DFT results

Task: estimate the the study of adsorption in BEEF-vdW (on RPBE's structures) result for the (010) GaNi4Y surface [Cmmm] (slab: large).
Answer: σ_BEEF-vdW(ΔE_ads(H)) 0.08 eV, σ_BEEF-vdW(ΔE_ads(N)) 0.34 eV and Bayesian error estimate (BEEF-vdW) for the difference in hydrogen and nitrogen adsorption energies 0.39 eV

Task: estimate the r²SCAN result for Pt6CaNa3B2 [P6/mmm].
Answer: theoretical density 10.32 g/cm³, E_hull (compound itself excluded from the hull) 60 meV atom⁻¹, atomization energy per atom 4.86 eV atom⁻¹ and density of states at the Fermi level 0.27 per eV per atom

Q: What does LDA give for Cu16Sc6Si7 [Fm-3m]?
A: The shear modulus G is 81 GPa and the Young's modulus of elasticity is 206 GPa.

Task: estimate the r²SCAN result for Pt9Rh3Hf4 [Pm-3m].
Answer: bulk modulus 249 GPa

Q: What does r²SCAN give for Au3Pt13Zr4 [C2/m]?
A: The V/N is 16.4 Å³ per atom.

Q: What does RPBE give for the (001) GaHgCu2 surface [P4/nmm] (slab: large) (remark: relaxed again to a volume 10% larger than its try's)?
A: The DFT-RPBE OOH adsorption energy is 4.28 eV.

Q: What does r2SCAN+U+rVV10 give for CuH2S2O8 [P2_1/c]?
A: The calculated E_gap is 2.30 eV.

Q: What does HSEsol give for Sr3PtO4 [Pmma]?
A: The calculated E_gap is 2.33 eV.